First-principles data

Pt$_2$Se$_3$Te in #6 by r2SCAN+D3(BJ) => cell parameter a 5.187 Å, cell parameter along the b axis 3.814 Å, c-axis lattice parameter 6.609 Å